First-principles data

Crystal; Symmetry; Case; Theory; Remark; Formation energy [eV/atom]
Mn4CuC2As; P-6m2; -; DFT-HSE06; doubtful; 0.29
In2Al3AsSb4; R3m; -; PBEsol+D3(BJ); -; -0.04
Sc6CSb; R-3; -; DFT-PBEsol; -; -0.44
SrCa3SiGe; P1; -; DFT-r2SCAN; -; -0.63
LuWO4; Cmmm; -; DFT (LDA); doubtful: it includes the strain energy of another functional's geometry; -2.94
Mo2Se3Te; P-1; ordered P-1 structure with 46% unlike-atom pairs; BEEF-vdW; doubtful: it includes the strain energy of another functional's geometry; -0.42
HfZr3O8; C2/m; -; revTPSS; doubtful: it includes the strain energy of another functional's geometry; -3.42
Al4NbC5; I4/m; -; DFT-r2SCAN; -; 0.20
CsHgTlCl6; P312; -; AM05; doubtful: it includes the strain energy of another functional's geometry; -0.95
W3Cu2Al4; C2/m; -; DFT-HSE06; doubtful: it includes the strain energy of another functional's geometry; 0.08
CsVCl6; C2/m; -; DFT-r2SCAN; -; -1.50
Pt5InGe; P4/mmm; -; r2SCAN-L; -; -0.41
MgHg2Pb2Se5; I-4m2; -; DFT-r2SCAN; -; -0.54
Ag2InAsTe4; I-4; -; DFT-r2SCAN; -; -0.12
Ag4CuBr5; R3m; -; PET-MAD-S 1.6 (machine-learned potential); -; -0.48
Hf3Pt2NiSi3; P3m1; -; PET-OMat-S (machine-learned potential); -; -0.92